First-principles data

According to PBE+D3(BJ), Br1 Cs3 I2 [C2/m, monoclinic] (at 3 GPa) has a calculated VBM–CBM gap of 4.09 eV.